crystal  symmetry  system  method  remark  energy of substitution [eV]
AuGeAs2  I-42d  Cu substituting for Au, 1 in 8  r2SCAN+SOC  doubtful: it includes the strain energy of another functional's geometry  -0.1
tetragonal PdTi4  I4/mmm, No. 139  point defect Ta_Ti (next to 1 Pd and 13 Ti), substituted fraction x = 1/20  DFT (PBEsol)  -  0.0
Hf3TiO8  Pm  N substituting for O (site 4 of 8), 1 in 32  DFT (PBEsol)  -  4.9
L12 Pt3Ti  Pm-3m, No. 221  point defect Si_Pt, substituted fraction x = 1/24  PET-OMAD-S (machine-learned potential)  -  0.7
Hf5Te4  I4/m  Na substituting for Hf (12-fold site), 1 in 15  DFT (PBEsol)  -  1.9
tetragonal CuGe2PtSr  I-4m2, No. 119  point defect Si_Ge, substituted fraction x = 1/10  optB88-vdW  doubtful: it includes the strain energy of another functional's geometry  -0.2
orthorhombic NbRh  Pmma, No. 51  point defect Ag_Nb (site 1 of 2), substituted fraction x = 1/12  HSE06 hybrid DFT  -  1.2
orthorhombic Au2SrZn2  Cmme, No. 67  point defect Ag_Zn (4-fold site), substituted fraction x = 1/12  r2SCAN meta-GGA  doubtful: it includes the strain energy of another functional's geometry  0.4
A15 V3Ge  Pm-3n  Re substituting for V, 1 in 24  HSE06 hybrid DFT  -  -0.5
Heusler Co2FeGa  -  point defect Re_Ga, substituted fraction x = 1/8  PET-OMat-S (machine-learned potential)  -  1.8
As5P  Aem2  Te substituting for P, 1 in 6  r2SCAN meta-GGA  doubtful: it includes the strain energy of another functional's geometry  0.6
trigonal As2CaCu2Sr  P-3m1, No. 164  point defect Si_As, substituted fraction x = 1/8  r2SCAN meta-GGA  -  1.4
orthorhombic chrome carbide  Cmcm, No. 63  point defect Cu_Cr (site 1 of 2), substituted fraction x = 1/18  HSE06 hybrid DFT  -  1.2
rhombohedral Mo2S3Se  R3m, No. 160  point defect P_Se (site 1 of 2), substituted fraction x = 1/6  HSE06+D3(BJ)  doubtful: it includes the strain energy of another functional's geometry  1.4
trigonal Cl6CsInPb  P312, No. 149  point defect Sn_Pb, substituted fraction x = 1/6  SevenNet-l3i5 (machine-learned potential)  -  0.5
trigonal Al3CoSc3Sn2  P31m, No. 157  point defect Ga_Al, substituted fraction x = 1/9  HSE06 hybrid DFT  -  0.1
Sc2RuZn4  P4/nmm  Cd substituting for Zn, 1 in 16  BEEF-vdW  doubtful: it includes the strain energy of another functional's geometry  0.6
monoclinic AlCu2Zr5  C2/m, No. 12  point defect Si_Al, substituted fraction x = 1/4  r2SCAN meta-GGA  -  -0.3
rhombohedral aluminium sulfide  R-3, No. 148  point defect Ge_Al (site 2 of 3), substituted fraction x = 1/16  SevenNet-0 (machine-learned potential)  -  2.3
rhombohedral CaCl6Li2Mg  R3, No. 146  point defect Sb_Mg, substituted fraction x = 1/4  AM05  doubtful: it includes the strain energy of another functional's geometry  4.9
monoclinic N8Sc5Y3  C2/m, No. 12  point defect C_N (site 1 of 4), substituted fraction x = 1/16  BEEF-vdW  doubtful: it includes the strain energy of another functional's geometry  3.7
trigonal Bi2KRbSn2  P3m1, No. 156  point defect Te_Bi (site 2 of 2), substituted fraction x = 1/8  mBEEF  doubtful: it includes the strain energy of another functional's geometry  -0.3
La6AuGa  C2/m  Ge substituting for Ga, 1 in 4  PET-MAD-S 1.6 (machine-learned potential)  doubtful: it relaxed to a cell whose proportions differ from the given one's by over 8%  -0.5
1T-platinum diselenide  -  point defect B_Pt, substituted fraction x = 1/9  rVV10  -  2.6
CeNiAs  P-6m2  Al substituting for As, 1 in 8  PET-OMat-S (machine-learned potential)  -  2.0
monoclinic AgAuSn4  C2/m, No. 12  point defect Ga_Sn, substituted fraction x = 1/16  PET-OMat-S (machine-learned potential)  doubtful  0.0
wurtzite-stannite copper zinc silicon selenide  -  point defect Ag_Si, substituted fraction x = 1/4  DFT (PBEsol)  -  1.9
orthorhombic CrO4W  Cmmm, No. 65  point defect Bi_W, substituted fraction x = 1/4  DFT (PBEsol)  not the ground state  3.4
orthorhombic AgAu4Ba2Sb3  C222, No. 21  point defect Pt_Au (site 3 of 3), substituted fraction x = 1/12  DFT (PBEsol)  -  -0.5
In3GaAs4  Amm2  B substituting for Ga, 1 in 4  DFT-LDA  doubtful: it includes the strain energy of another functional's geometry  2.0
Cu2ZnSnSe4  I-42m  W substituting for Sn, 1 in 4  HSE06 hybrid DFT  doubtful: it includes the strain energy of another functional's geometry  2.0
MgZr2N3  Pnma  Zn substituting for Mg, 1 in 8  DFT (PBEsol)  -  2.3